Computed values

compound  space group  case  theory  remark  energy of formation [eV]
Mo2Se3Te  P3m1  neutral H interstitial, 24-atom cell, from the pure elements  DFT (LDA)  doubtful: it includes the strain energy of another functional's geometry  0.78
Hg3Mg5  P6_3/mcm, no. 193  neutral antisite mercury on the magnesium sublattice (5-fold site), Mg-rich limit, 32-atom supercell  DFT-PBE  -  0.89
SbIn2As3  P-6m2, no. 187  neutral antisite antimony on the arsenic sublattice (next to 3 In and 3 Sb), 24-atom supercell, referenced to the pure elements  DFT (LDA)  -  0.15
WNbSe2Te2  P3m1, no. 156  neutral antisite niobium on the tungsten sublattice, 24-atom supercell, referenced to the pure elements  DFT-PBEsol  doubtful: it includes the strain energy of another functional's geometry  -1.19
η2-CuAl  -  neutral vacancy on the aluminum sublattice (next to 6 Al and 6 Cu), Cu-rich limit, 30-atom supercell  r²SCAN+D4  doubtful: it includes the strain energy of another functional's geometry  0.87
MoWSe3Te  P3m1, no. 156  neutral antisite tellurium on the tungsten sublattice, 24-atom supercell, referenced to the pure elements  DFT-PBE  doubtful: it includes the strain energy of another functional's geometry  5.24
AlSc2Y3N6  P3m1, no. 156  neutral vacancy on the scandium sublattice (site 2 of 2), 36-atom supercell, referenced to the pure elements  MACE-MPA-0 (machine-learned potential)  -  8.34
Sn2S3Te  P3m1, no. 156  neutral vacancy on the sulfur sublattice (site 1 of 3), 24-atom supercell, referenced to the pure elements  DFT (LDA)  doubtful: it includes the strain energy of another functional's geometry  1.84
ZnTiTe4  P2/m, no. 10  neutral vacancy on the zinc sublattice, 24-atom supercell, referenced to the pure elements  DFT-PBE  doubtful: it includes the strain energy of another functional's geometry  0.34
Bi4S3Te3  P-1, no. 2  neutral antisite sulfur on the tellurium sublattice (3-fold site), 30-atom supercell, referenced to the pure elements  r²SCAN+D3(BJ)-ATM  doubtful: it includes the strain energy of another functional's geometry  -0.29
ω-WB2  -  neutral vacancy on the tungsten sublattice, B-rich limit, 48-atom supercell  DFT-r2SCAN  doubtful  0.95
ZnCdS2  P3m1, no. 156  neutral native sulfur interstitial, 32-atom supercell, referenced to the pure elements  DFT-PBEsol  -  1.50